La$_{9}$ScSn$_{2}$ (P4/mmm), Ga$_\text{Sn}$, 1-in-4 replacement / PET-MAD-S 1.6 (machine-learned potential) (remark: doubtful: it relaxed to a cell whose proportions differ from the given one's by over 8%) / energy of substitution 0.94 eV
Al$_{4}$PAs$_{3}$ (P3m1), (11-20) slab, 6.0 Å thick film / WC (remark: doubtful: it includes the strain energy of another functional's geometry) / surface formation energy 0.81 J/m²
Mg2ScZrAu2Ag2 (P-4m2), Hf substituting for Zr, 1 in 4 / PET-OMat-S (machine-learned potential) / energy of substitution 0.19 eV
Rh5In6 (Immm), (001) surface, 6.8 Å film / PBEsol / work function Φ 4.57 eV
Pd2Cu7 (P-31m), (11-20) surface, 6.8 Å film / BEEF-vdW / density of states within about 0.2 eV of the Fermi energy 0.392 states/eV per atom
HfPt3Se5Te3 (P3m1), As substituting for Se (site 4 of 5), 1 in 15 / r2SCAN+D3(BJ) / unit-cell edge length a 3.824 Å / cell parameter along the c axis 22.18 Å / average distance from the impurity site to the 3 nearest atoms 2.498 Å / per-atom volume change ΔV/V$_{0}$ -0.514 %
YRu$_{4}$P$_{2}$ (P4$_{2}$/mnm), (001) slab, 9.4 Å thick film / vdW-DF2 / work function Φ 4.15 eV
Mn$_{7}$FeAl$_{8}$ (Cmmm), middle one of the dopant pairs / HSE12s / density of states within about 0.4 eV of the Fermi energy 0.281 states/eV per atom / near-E$_{F}$ spin polarization -39.10 % / cell spin magnetic moment 53.84 μB / largest on-site spin moment 3.808 μB